Simulation summary

RbAu3Te2 (space group P-3m1) | GGA-PBEsol (remark: without LO-TO splitting) | highest Γ-point phonon frequency: 207 cm-1
InGa$_{4}$AlSb$_{6}$ (space group P3m1), uniaxial [11$\bar{2}$0] strain of -1.5% | MACE-MPA-0 (machine-learned potential) (remark: without LO-TO splitting) | highest Γ-point phonon frequency: 283 cm-1
BaMgGa (space group P4/nmm) | MACE-MPA-0 (machine-learned potential) (remark: without LO-TO splitting) | highest Γ-point phonon frequency: 202 cm-1
RbKF$_{2}$ (space group Fm$\bar{3}$m) | r²SCAN (remark: without LO-TO splitting) | highest Γ-point phonon frequency: 201 cm-1
La2PtPb3 (space group Imm2) | GGA-PBEsol (remark: without LO-TO splitting) | highest Γ-point phonon frequency: 137 cm-1
KAgRbIrH$_{6}$ (space group F$\bar{4}$3m) | PET-OMat-S+D3(BJ) (machine-learned potential) (remark: without LO-TO splitting) | highest Γ-point phonon frequency: 2243 cm-1
GeSe$_{2}$ (germanium diselenide) (space group R$\bar{3}$m) | rev-vdW-DF2 (remark: without LO-TO splitting) | highest Γ-point phonon frequency: 252 cm-1
HgZn$_{4}$SeTe$_{4}$ (space group Cm), -0.75% (001) biaxial strain | PET-OMAD-S (machine-learned potential) (remark: without LO-TO splitting) | highest Γ-point phonon frequency: 209 cm-1